With r2SCAN+U, we obtain for BaYFe2O5 in P4/mmm, tetragonal an electron occupation of the 2p subshell per oxygen atom of 5.1 and an O 2p-band center vs. VBM (occupied states) of -4.15 eV.
Calculations on Sc8Ni2In in C2/m, monoclinic with r²SCAN yield an electron occupation of the 3d subshell per scandium atom of 1.9, a scandium 3d band centre (filled states only, Fermi level at zero) of -1.32 eV, an electron occupation of the 3d subshell per nickel atom of 8.8, a nickel 3d band centre (filled states only, Fermi level at zero) of -2.41 eV, an electron occupation of the 5s subshell per indium atom of 1.3 and an indium 5s band centre (filled states only, Fermi level at zero) of -5.70 eV.
With r²SCAN, we obtain for K2Dy4Cu4S9 in C2/m an electron occupation of the 3p subshell per potassium atom of 6.0, a K 3p-band center vs. VBM (occupied states) of -13.81 eV, an electron occupation of the 5d subshell per dysprosium atom of 1.9, an electron occupation of the 3d subshell per copper atom of 9.7, a Cu 3d-band center vs. VBM (occupied states) of -1.93 eV and an electron occupation of the 3p subshell per sulfur atom of 4.9.
Calculations on C3H6KO7P in P2_12_12_1, orthorhombic with r2SCAN+rVV10 yield an electron occupation of the 3p subshell per potassium atom of 6.0, a K 3p-band center vs. VBM (occupied states) of -11.10 eV, an electron occupation of the 1s subshell per hydrogen atom of 0.5, a H 1s-band center vs. VBM (occupied states) of -5.95 eV, an electron occupation of the 2p subshell per carbon atom of 2.4 and a C 2p-band center vs. VBM (occupied states) of -5.47 eV.
Calculations on Cd3NpO6 in R-3 with r2SCAN+U yield an electron occupation of the 2p subshell per oxygen atom of 4.9 and an O 2p-band center vs. VBM (occupied states) of -2.01 eV.
With r2SCAN+U, we obtain for Mn2VSbO6 in P2_1/c, monoclinic an electron occupation of the 3d subshell per manganese atom of 5.2, a Mn 3d-band center vs. VBM (occupied states) of -2.77 eV, an electron occupation of the 3d subshell per vanadium atom of 3.1, a V 3d-band center vs. VBM (occupied states) of -2.14 eV, an electron occupation of the 5s subshell per antimony atom of 0.7 and a Sb 5s-band center vs. VBM (occupied states) of -9.49 eV.
With r²SCAN, we obtain for Sc6Fe2Ga in Immm an electron occupation of the 3d subshell per scandium atom of 1.8, a scandium 3d band centre (filled states only, Fermi level at zero) of -1.35 eV, an electron occupation of the 3d subshell per iron atom of 6.9, an iron 3d band centre (filled states only, Fermi level at zero) of -2.31 eV, an electron occupation of the 4s subshell per gallium atom of 1.3 and a gallium 4s band centre (filled states only, Fermi level at zero) of -6.34 eV.
Calculations on ScZrMnNi3 in R3m, rhombohedral with r²SCAN yield an electron occupation of the 3d subshell per nickel atom of 8.8 and a nickel 3d band centre (filled states only, Fermi level at zero) of -2.34 eV.
With r²SCAN, we obtain for V5MoMn4 in P4/mmm, tetragonal an electron occupation of the 3d subshell per vanadium atom of 3.9, a vanadium 3d band centre (filled states only, Fermi level at zero) of -1.89 eV, an electron occupation of the 4d subshell per molybdenum atom of 5.4, a molybdenum 4d band centre (filled states only, Fermi level at zero) of -2.43 eV, an electron occupation of the 3d subshell per manganese atom of 5.8 and a manganese 3d band centre (filled states only, Fermi level at zero) of -2.44 eV.
Calculations on C10H8CaO11Zn in P2/c, monoclinic with r2SCAN+rVV10 yield an electron occupation of the 3d subshell per zinc atom of 9.9, a Zn 3d-band center vs. VBM (occupied states) of -4.24 eV, an electron occupation of the 1s subshell per hydrogen atom of 0.4, a H 1s-band center vs. VBM (occupied states) of -6.26 eV, an electron occupation of the 2p subshell per carbon atom of 2.4 and a C 2p-band center vs. VBM (occupied states) of -5.11 eV.
With r²SCAN, we obtain for Zr2ZnIn3 in Cmmm, orthorhombic an electron occupation of the 4d subshell per zirconium atom of 3.3, a zirconium 4d band centre (filled states only, Fermi level at zero) of -1.80 eV, an electron occupation of the 3d subshell per zinc atom of 10, a zinc 3d band centre (filled states only, Fermi level at zero) of -7.48 eV, an electron occupation of the 5s subshell per indium atom of 1.1 and an indium 5s band centre (filled states only, Fermi level at zero) of -6.05 eV.
Calculations on Sr3OS2 in P-3m1, trigonal with r²SCAN yield an electron occupation of the 2p subshell per oxygen atom of 5.4, an O 2p-band center vs. VBM (occupied states) of -1.21 eV, an electron occupation of the 3p subshell per sulfur atom of 5.4 and a S 3p-band center vs. VBM (occupied states) of -1.17 eV.